Computed values

According to r2SCAN+SOC, Tm2Ni2Al (Immm) has a computed band gap of 0.00 eV.
According to mBEEF, HfCr3C2N2 (P-1) has a computed band gap of 0.00 eV.
At the HSE06 hybrid DFT level, a (11-20) film of SrCaRhGa (about 11 Å thick (on the ordered crystal's own axes), with Sn for the outermost Ga) shows a computed band gap of 0.00 eV.
According to M06-SX, BiSbV2O8 (Pnc2) has a computed band gap of 3.75 eV.
According to DD-r2SCANH, SrCaMo2O8 (I-4) has a computed band gap of 6.16 eV.
According to WC, a (1 0 0)-oriented ScInZnSe3 surface (P2_1/m) (film thickness 14.6 Å) has a computed band gap of 1.07 eV.
According to DFT-LDA, the (11-20) surface of B4PAs2Sb (R3m) (5.1 Å film) has a computed band gap of 0.00 eV.
According to r2SCAN meta-GGA, a (0 0 1)-oriented Sr5Ga2 surface (C2/c) (film thickness 8.1 Å) has a computed band gap of 0.00 eV.
At the DFT-LDA level, a (0 1 0)-oriented Al3B2P4As surface (Cm) (film thickness 7.1 Å) shows a computed band gap of 0.92 eV.
According to DFT-LDA, rutile MgF2 has a computed band gap of 6.72 eV. Experimentally, it has a band gap of 12.2 eV.
At the GGA-PBEsol level, a (10-10) film of Y3Rh2Au3 (about 12 Å thick (on the ordered crystal's own axes), with Co for the outermost Rh) shows a computed band gap of 0.00 eV.
According to SCAN+rVV10, Ti4InSbN2 (P-6m2) has a computed band gap of 0.00 eV.